Calculated properties

According to r2SCAN, monoclinic Y2ScCuAg2O6 (C2) (remark: doubtful) has a hole mass (harmonic mean over directions) of 3.417 m_e.

According to r2SCAN, HfZrGa (P63/mmc) has a formation energy of -0.43 eV/atom.

At the HSE06 level, monoclinic Cu4Mg2SiGeS8 (Pm) shows a density of 3.551 g/cm³, a mean distance to the nearest neighbour of 2.249 Å, a lattice constant a of 6.226 Å, a lattice constant b of 7.613 Å, a lattice constant c of 6.510 Å and a β of the conventional cell of 90.08 °.

According to HSE06, In4S4TeSe (C2/m) has a mean distance from the In site to its 6 nearest neighbours of 2.711 Å.

According to PBEsol, trigonal MoGaN2 (P3m1) has a formation energy of -0.25 eV/atom.

At the LAK level, tetragonal LaMnFePb2 (I-4m2) (remark: not the ground state) shows a magnetic moment of 1.37 μB/atom.

At the LDA level, W2V2SSe7 (P3m1) (on the lattice of W2Mo2SSe7) shows a density of states within about 0.4 eV of the Fermi level of 0.339 states/eV per atom, a spin polarisation near the Fermi level of -11.62 % and a largest spin moment on one atom of 0.795 μB.

At the LDA level, orthorhombic Mg2AuIn (Cmmm) (remark: without LO-TO splitting) shows a highest zone-center phonon of 300 cm-1.

At the PBEsol level, tetragonal InPO4 (I41/amd) shows a static dielectric constant of 10.1.

At the r2SCAN level, tetragonal ScTiNi4Al2 (P4/mmm) shows a lattice constant a of 4.182 Å, a lattice constant c of 5.959 Å, a density of 6.079 g/cm³ and a mean distance to the nearest neighbour of 2.541 Å.

According to PBEsol, rhombohedral Hf2Nb5 (R-3m) has an elastic constant C33 of 195.7 GPa, an elastic constant C44 of 39.34 GPa, a Poisson's ratio (Hill average) of 0.397, a longitudinal speed of sound in a polycrystal of 4.352 km/s, a transverse speed of sound in a polycrystal of 1.796 km/s and an elastic Debye temperature of 228.8 K.

At the MACE-MPA-0 (machine-learned potential) level, monoclinic Zr2CrMn2Fe (C2/m) shows a formation energy of -0.21 eV/atom.

At the r2SCAN level, orthorhombic Ca4MgTe5 (Immm) (remark: doubtful) shows an electron effective mass of 0.37 m_e.

According to HISS+SOC, trigonal W2Si (P-3m1) (on the lattice of W2Al) has a calculated band gap of 0.00 eV.

At the LMBJ level, monoclinic AlIn3S2Se4 (Cm) (remark: doubtful) shows a hole mass (harmonic mean over directions) of 0.647 m_e.

At the MACE-MPA-0 (machine-learned potential) level, cubic Pd7Co (Fm-3m) shows a shear modulus (Hill average) of 58.92 GPa, a Young's modulus (Hill average) of 156.6 GPa, an elastic constant C11 of 193.3 GPa, an elastic constant C12 of 131.7 GPa, an elastic constant C44 of 90.72 GPa and a Poisson's ratio (Hill average) of 0.329.